Simulation summary

| Compound | Symmetry | System | Method | Remark | Result |
|---|---|---|---|---|---|
| SnNi2Zr2 | P4_2/mnm, no. 136 | geometry optimized at the r²SCAN level | HSE | - | ballistic conductance per area (across the (001) plane) 0.312 ×10¹⁵ S/m²; ballistic conductance per area (across the (100) plane) 0.216 ×10¹⁵ S/m²; ballistic conductance per area (across the (110) plane) 0.206 ×10¹⁵ S/m²; ballistic conductance per area (across the (101) plane) 0.274 ×10¹⁵ S/m²; ballistic conductance per area (across the (111) plane) 0.258 ×10¹⁵ S/m² |
| the gas-phase dissociative ionization e⁻ + CuCl(NCMe) → CuCl⁺ + MeCN + 2 e⁻ | - | NCMe: acetonitrile | PBE0-D3(BJ)//ωB97X-D3(BJ) | not checked against measurements | thermochemical threshold energy at 0 K 11.76 eV |
| InGaZnO4 in a low-density amorphous state at 5.53 g/cm³ | - | O atom (bonded to 1 In and 2 Ga; 2.92 Å from the defect) at interstitial H (charge -1; as H on metal; nearest metals In at 1.8 Å, In at 2.3 Å, Ga at 3.2 Å, Zn at 3.5 Å and Ga at 3.5 Å) | r²SCAN | such values missed their lab check; a learned potential made the glass; usually not the lowest form at this charge | quadrupole coupling C_Q of ¹⁷O 5.72 MHz; field-gradient asymmetry η 0.37 |
| 2×1 reconstruction of Si(100) with one OH and one H coadsorbed on each dimer and OH at the same end of every dimer in a row | - | MoO2Cl2 adsorbed, slab cell with a surface area of 1.18 nm² | transition-state theory on HSE06-D3(BJ)//r2SCAN+rVV10 | not checked against measurements | Arrhenius activation energy of molecular desorption (250 °C) 0.94 eV; log10 of the rate constant of molecular desorption in s⁻¹ (150 °C) 6.8; log10 of the rate constant of molecular desorption in s⁻¹ (250 °C) 9.0; log10 of the rate constant of molecular desorption in s⁻¹ (350 °C) 10.4; log10 of the rate constant of molecular desorption in s⁻¹ (450 °C) 11.5 |
| SiH4(ads) on Si-precovered Mo(110) with an Si areal density of 10.7 × 10^14 cm⁻² | - | lateral cell area: 1.12 nm² | optB88-vdW//rev-vdW-DF2 | the same calculation in rev-vdW-DF2 missed its lab check on clean surfaces; an adsorbed state may be short-lived; it may split as it lands; it binds differently on the clean surface | change in adsorption energy from the clean surface (positive if weaker) 1.96 eV |
| CH2CHCH2O adsorbed on Rh(111) | - | - | rev-vdW-DF2 | - | net Bader charge on the adsorbate -0.47 e; work function change on adsorption (one adsorbate per 1.01 nm²) -0.76 eV; highest harmonic wavenumber of the adsorbate 3066 cm-1 |
| MgSiO3 with an amorphous structure | - | reaction Si-O + H2O → Si-OH + H-O of one molecule with one Si-O bond, one typical site, d(Si–O) = 1.61 Å, ∠Si–O–X = 82°, 99° and 113° to this bond, attacked Si coordination 4 O, leaving O coordination 1 Si + 3 Mg | PBE0-D3(BJ) on r2SCAN+rVV10 geometries | not checked against measurements; a learned potential made the glass; other bonds change too; the search is unsure in glasses with a metal | energy of the molecule beside the bond before it reacts (relative to the free gas and the empty glass) 0.07 eV |
| ordered Hf0.5Zr0.5O2 | Pc, no. 7 | Cu substituting for Hf, polar orthorhombic phase, Hf and Zr in alternate (001) planes, charge -1, spin 1, about C1 symmetry, nucleus: Zr with 7 O at 2.04 to 2.28 Å, 3.5 Å from the atom with the most spin | r2SCAN on HSE06 geometries | not checked against measurements | quadrupole coupling eQVzz/h of ⁹¹Zr -20.7 MHz |
| amorphous multicomponent oxide with In, Ga and Zn cations in a mole ratio of 1:2:1 | - | O atom (bonded to 1 In, 1 Ga and 2 Zn at 1.94 to 2.35 Å), non-defective cell, melt-quench realization 1 | r2SCAN with semicore states | such values missed their lab check; a learned potential made the glass | quadrupole coupling C_Q of ¹⁷O -2.47 MHz |
| hydroxylated α-cristobalite SiO2(101) with 4.9 single silanols per nm² | - | reaction O-Hf(OMe)3* + H2O → O-Hf(OH)(OMe)2* + MeOH (co-reactant's ligand exchange; following O-H* + Hf(OMe)4 → O-Hf(OMe)3* + MeOH; the grafted Hf is bonded to one O and one OH of the surface), lateral cell area of 1.63 nm² | r2SCAN+rVV10 | - | H-O distance at the transition state (a bond that the reaction forms) 1.23 Å; Hf-O distance at the transition state (a bond that the reaction forms) 2.22 Å; O-H distance at the transition state (a bond that the reaction breaks) 1.20 Å; Hf-O distance at the transition state (a bond that the reaction breaks) 2.24 Å; lower bound on the transition state's imaginary frequency 693 cm-1 |
| Ni(111): BH2OC(CH3)(CHC(CH3)(O))* -> BHOC(CH3)(CHC(CH3)(O))* + H* | - | - | harmonic transition-state theory on optB88-vdW//rev-vdW-DF2 | the same calculation in rev-vdW-DF2 missed its lab check on barriers | log10 of the forward rate constant in s⁻¹ (200 °C) 13.0; log10 of the forward rate constant in s⁻¹ (300 °C) 13.1; log10 of the forward rate constant in s⁻¹ (400 °C) 13.1; log10 of the backward rate constant in s⁻¹ (300 °C, per site at unit coverages) 8.5; log10 of the reaction probability per collision from the gas (300 °C) 0.0 |
| wurtzite-structure GaN containing 12.5 at.% magnesium and 4.17 at.% molybdenum relative to total cations | - | σ = 0, single SQS configuration, Ga40Mg6Mo2N48 | r2SCAN+rVV10 | not checked against measurements | lattice constant a 3.214 Å; lattice constant c 5.189 Å |
| two-layer HfSe2 in antiparallel alignment with one layer translated half the way from AbC AcB to AbC BaC stacking | - | under -2% biaxial strain, stacking listed bottom to top, anions in uppercase | rev-vdW-DF2 | not checked against measurements; rough, as the gap is nearly or fully closed; sensitive to the choice of valence shells | energy relative to AbC AcB stacking 12.69 meV per unit cell; interlayer spacing between the facing atomic planes 3.185 Å |
| clean (100)-oriented TiN surface | - | reaction [C2H3O2]* + TiCl4 → Cl* + [C2H3O2]TiCl3* at a full inhibitor layer of acetic acid (bound by AcOH → C2H3O2* + ½ H2; 5.6 per nm²), slab cell with a surface area of 1.78 nm² | rev-vdW-DF2//r2SCAN+rVV10 | not checked against measurements; an unconfirmed saddle | transition-state energy (relative to the separated reactants) 0.05 eV |
| SiO2 on Si3N4 (model 2) | - | Si dangling bond (backed by three N) (charge +1; 2.5 Å into the amorphous Si3N4 from the interface; nearest its centre are Si at 0.0 Å, N at 1.7 Å and N at 1.7 Å) in a stack | PBEsol on HSE06 geometries | atoms' shifts narrowly missed their lab check; one small model of the interface | initial-state Si 2p binding-energy shift caused by the defect (one atom 3.1 Å from the defect's centre) 0.76 eV; initial-state N 1s binding-energy shift caused by the defect (one atom 3.2 Å from the defect's centre) 0.67 eV; initial-state Si 2p binding-energy shift caused by the defect (one atom 3.2 Å from the defect's centre, the lower in value of 2 sorts there) 0.72 eV; initial-state Si 2p binding-energy shift caused by the defect (one atom 3.2 Å from the defect's centre, the higher in value of 2 sorts there) 0.78 eV; initial-state N 1s binding-energy shift caused by the defect (one atom 3.4 Å from the defect's centre) 0.63 eV; initial-state N 1s binding-energy shift caused by the defect (one atom 3.7 Å from the defect's centre) 0.67 eV |
| reaction CH3CHCH(a) → CH3CCH(a) + H(a) on Al-terminated γ-TiAl(110) | - | - | RPBE//rev-vdW-DF2 | not checked against measurements | reaction energy (each species adsorbed separately) -0.40 eV |
| W | Im-3m, no. 229 | freestanding 0.67-nm-thick (110)-oriented thin film, 3-atomic-layer slab, ordered O adsorption on the top side at a coverage of 7 × 10¹⁴ atoms/cm², conduction along [1-1-1] at 300 K | r²SCAN | not checked against measurements | ballistic conductance per width 7.71 G₀/nm; ballistic conductance per cross-sectional area 0.888 ×10¹⁵ S/m²; ratio to the bulk's ballistic conductance per area 1.06; ratio to the bulk's conductivity (at the same constant relaxation time) 0.613; ratio to the clean film's ballistic conductance (along the same crystal direction) 0.661 |
| the gas-phase reaction SiH3Me + H2O → SiH2Me(OH) + H2 | - | - | transition-state theory on PBE0-D3(BJ) | not checked against measurements; the barrier from the reactants' complex may be much higher | log10 of the rate per molecule in s⁻¹ under 100 Pa of the co-reactant (200 °C) -12.5; log10 of the rate per molecule in s⁻¹ under 100 Pa of the co-reactant (300 °C) -9.7; log10 of the rate per molecule in s⁻¹ under 100 Pa of the co-reactant (400 °C) -7.8 |
| SiCl overlayer on tetragonal MoSi2(112) with Si termination | - | lateral cell area: 1.24 nm² | rev-vdW-DF2 | the surface itself rearranges; may be far too high, as forms that rebuild the surface were set aside | work function (4.8 per nm²) 5.35 eV; mean Bader charge per adsorbate (4.8 per nm²) -0.05 e; work function (6.5 per nm²) 5.48 eV; mean Bader charge per adsorbate (6.5 per nm²) -0.07 e |
| wurtzite AlN with Ge on 6.25% of the cation sites and compensating vacancies on 2.08% of the cation sites | - | stress-free, one quasi-random Al44Ge3N48 cell, uniform polarization reversal through the layered hexagonal structure | DFT-LDA | the same calculation in r2SCAN+rVV10 missed its lab check; real films switch at far lower fields | intrinsic coercive field from the path's steepest slope (forward) 27.4 MV/cm; intrinsic coercive field from the path's steepest slope (backward) 27.1 MV/cm |
| Sn(NMe2)4 adsorbed on a free monolayer of MoS2, with one top S in 16 missing | - | molecularly adsorbed at 0.72 per nm² | r2SCAN+rVV10 | not checked against measurements | adsorption energy (negative if bound) -0.79 eV |
| AlH(CH3)2* dissociation to Al(CH3)2* + H* on the Al3Sc(111) surface exposing both Al and Sc | - | - | harmonic transition-state theory on r2SCAN+rVV10//rev-vdW-DF2 | the same calculation in rev-vdW-DF2 missed its lab check on barriers | log10 of the forward rate constant in s⁻¹ (200 °C) 12.9; log10 of the forward rate constant in s⁻¹ (300 °C) 12.8; log10 of the forward rate constant in s⁻¹ (400 °C) 12.8; log10 of the backward rate constant in s⁻¹ (300 °C, per site at unit coverages) 10.2; log10 of the reaction probability per collision from the gas (300 °C) 0.0 |
| gas-phase electron-impact dissociative ionization BClI + e⁻ → Cl⁺ + BI + 2e⁻ | - | - | B2GP-PLYP-D3(BJ)//ωB97X-D3(BJ) | not checked against measurements | thermochemical threshold energy at 0 K 16.67 eV |
| gas-phase dissociative electron attachment e⁻ + Ga(EtCp)Me → Ga(EtCp) + CH3⁻ | - | - | PBE0-D3(BJ)//ωB97X-D3(BJ) | not checked against measurements | thermochemical threshold energy at 0 K 0.43 eV |